Simulation summary

HfZrO4 in P21, Si on O's site, an ordered alloy, on the 2a site with 2 Zr + 1 Hf + 1 O neighbours at a mean 2.21 Å by DD-RSH-CAM -> maximum stable charge state, q_max 6 e, lowest thermodynamically stable charge state -2 e
MgO, N dopant on an O site (NO) by HSE06 (remark: a charge may not be stable; the carriers may be the host's own; not checked against measurements) -> maximum stable charge state, q_max 3 e
bixbyite Dy2O3, P dopant on an O site (PO) by DD-RSH-CAM (remark: a further charge may be stable; this method missed its lab check) -> maximum stable charge state, q_max 5 e, lowest thermodynamically stable charge state -1 e
B-Ta2O5 in C2/c, Sr on Ta's site by r2SCAN with HSE06 band edges -> maximum stable charge state, q_max 3 e, lowest thermodynamically stable charge state -3 e